Calculated properties

formula & symmetry & theory & mean Bader basin volume (Cu) [Å³] & mean Bader basin volume (Au) [Å³] \\
\hline
Cu2Au3 & C2/m & r2SCAN meta-GGA & 11.3 & 17.9 \\